r2SCAN+rVV10 predicts that a single Ta adatom at a square-microfacet (A-type) step on the Rh(111) surface (remark: this method missed its lab check on barriers; the adatom is metastable, as it's lower once it enters or rearranges the surface; the slab's magnetism may be an artefact) has an upper-terrace diffusion barrier (hopping) of 0.400 eV, an energy barrier for hops parallel to the step, at its lower edge of 0.690 eV, an interlayer hopping barrier Ea, upper step edge → lower terrace of 1.323 eV, a saddle-point energy for hopping down the step relative to the terrace-diffusion saddle point of 1.175 eV, a step-edge exchange barrier for downward transport, referenced to the adatom at the upper edge of 0.244 eV and an Ehrlich–Schwoebel barrier for exchange (step-descent saddle energy minus terrace saddle energy) of 0.096 eV. DFT-PBEsol gives a W monomer at a close-packed step on Ta(110) (remark: the same calculation in r2SCAN+rVV10 missed its lab check on barriers) an upper-terrace diffusion barrier (hopping) of 0.735 eV, an energy barrier for hops parallel to the step, at its lower edge of 0.682 eV, an interlayer hopping barrier Ea, upper step edge → lower terrace of 2.482 eV, a saddle-point energy for hopping down the step relative to the terrace-diffusion saddle point of 1.604 eV, a step-edge exchange barrier for downward transport, referenced to the adatom at the upper edge of 0.295 eV and an Ehrlich–Schwoebel barrier for exchange (step-descent saddle energy minus terrace saddle energy) of -0.583 eV. RPBE predicts that a Fe monomer at a close-packed step on Pt(100) (remark: the same calculation in r2SCAN+rVV10 missed its lab check on barriers) has an upper-terrace diffusion barrier (hopping) of 1.091 eV, an energy barrier for hops parallel to the step, at its lower edge of 0.750 eV, an interlayer hopping barrier Ea, upper step edge → lower terrace of 1.081 eV, a saddle-point energy for hopping down the step relative to the terrace-diffusion saddle point of 0.128 eV, a step-edge exchange barrier for downward transport, referenced to the adatom at the upper edge of 0.585 eV and an Ehrlich–Schwoebel barrier for exchange (step-descent saddle energy minus terrace saddle energy) of -0.368 eV. DFT-PBEsol predicts that a single Hf adatom at a square-microfacet (A-type) step on the Os(0001) surface (remark: the same calculation in r2SCAN+rVV10 missed its lab check on barriers) has an upper-terrace diffusion barrier (hopping) of 0.402 eV, an energy barrier for hops parallel to the step, at its lower edge of 0.812 eV, an interlayer hopping barrier Ea, upper step edge → lower terrace of 0.822 eV, a saddle-point energy for hopping down the step relative to the terrace-diffusion saddle point of 0.718 eV, a step-edge exchange barrier for downward transport, referenced to the adatom at the upper edge of 1.028 eV and an Ehrlich–Schwoebel barrier for exchange (step-descent saddle energy minus terrace saddle energy) of 0.925 eV. r2SCAN+rVV10 gives a single Ru adatom at a square-microfacet (A-type) step on the Au(111) surface (remark: this method missed its lab check on barriers; the adatom is metastable, as it's lower once it enters or rearranges the surface) an upper-terrace diffusion barrier (hopping) of 0.176 eV, an energy barrier for hops parallel to the step, at its lower edge of 0.643 eV, an interlayer hopping barrier Ea, upper step edge → lower terrace of 0.586 eV, a saddle-point energy for hopping down the step relative to the terrace-diffusion saddle point of 0.365 eV, a step-edge exchange barrier for downward transport, referenced to the adatom at the upper edge of 0.011 eV and an Ehrlich–Schwoebel barrier for exchange (step-descent saddle energy minus terrace saddle energy) of -0.210 eV. RPBE gives a single Hf adatom at an A step (with a square microfacet) of Ni(111) (remark: the same calculation in r2SCAN+rVV10 missed its lab check on barriers) an upper-terrace diffusion barrier (hopping) of 0.087 eV, an energy barrier for hops parallel to the step, at its lower edge of 0.251 eV, an interlayer hopping barrier Ea, upper step edge → lower terrace of 0.966 eV, a saddle-point energy for hopping down the step relative to the terrace-diffusion saddle point of 1.118 eV, a step-edge exchange barrier for downward transport, referenced to the adatom at the upper edge of 0.141 eV and an Ehrlich–Schwoebel barrier for exchange (step-descent saddle energy minus terrace saddle energy) of 0.293 eV. DFT-PBEsol predicts that a single Au adatom at a B step (with a triangular microfacet) of Mg(0001) (remark: the same calculation in r2SCAN+rVV10 missed its lab check on barriers; the adatom is metastable, as it's lower once it enters or rearranges the surface) has an upper-terrace diffusion barrier (hopping) of 0.032 eV, an energy barrier for hops parallel to the step, at its lower edge of 0.337 eV, an interlayer hopping barrier Ea, upper step edge → lower terrace of 0.382 eV, a saddle-point energy for hopping down the step relative to the terrace-diffusion saddle point of 0.254 eV, a step-edge exchange barrier for downward transport, referenced to the adatom at the upper edge of 0.007 eV and an Ehrlich–Schwoebel barrier for exchange (step-descent saddle energy minus terrace saddle energy) of -0.122 eV. r2SCAN+rVV10 predicts that a single Zn adatom at a square-microfacet (A-type) step on the Hf(0001) surface (remark: this method missed its lab check on barriers; the slab's magnetism may be an artefact) has an upper-terrace diffusion barrier (hopping) of 0.202 eV, an energy barrier for hops parallel to the step, at its lower edge of 0.439 eV, a step-edge exchange barrier for downward transport, referenced to the adatom at the upper edge of 0.843 eV and an Ehrlich–Schwoebel barrier for exchange (step-descent saddle energy minus terrace saddle energy) of 0.779 eV.